First-principles data

Cu$_{5}$S$_{4}$Te in I$\bar{4}$; LDA; heat of formation -0.15 eV per atom
In$_{2}$Ga$_{2}$AlSb$_{5}$ (indium gallium aluminum antimonide) in C222; PBEsol (remark: doubtful: it relaxed to a cell whose proportions differ from the given one's by over 8%); heat of formation -0.09 eV per atom
Hf2Rh3 in I4/mmm; PET-OMat-S (machine-learned potential); heat of formation -0.81 eV per atom
Mn-Al-Pb compound MnAl$_{6}$Pb$_{2}$ in P$\bar{6}$2m; MACE-MPA-0 (machine-learned potential) (remark: doubtful: it relaxed to a cell whose proportions differ from the given one's by over 8%); heat of formation 0.07 eV per atom
MgSn2Cl6 in C2/m; r²SCAN (remark: doubtful: it includes the strain energy of another functional's geometry); heat of formation -1.45 eV per atom
RuNi2Ge4 in R-3m; r²SCAN; heat of formation -0.14 eV per atom
stannite Cu$_{2}$HgSnS$_{4}$; PET-MAD-S 1.6 (machine-learned potential); heat of formation -0.41 eV per atom
Nb-Mn-Ru compound Nb$_{4}$MnRu in Pmmn; PBEsol; heat of formation -0.13 eV per atom
Zr$_{4}$O$_{2}$SbS in P$\bar{6}$m2; vdW-DF; heat of formation -1.68 eV per atom
K2PdBr3Cl in Amm2; PBEsol; heat of formation -1.32 eV per atom
Zr$_{3}$MoC$_{4}$ (zirconium molybdenum carbide) in I4/mmm; r²SCAN+SOC; heat of formation -0.76 eV per atom
Ta-Pt-Cu compound Ta$_{3}$Pt$_{3}$Cu$_{4}$ in P3m1; r²SCAN; heat of formation 0.01 eV per atom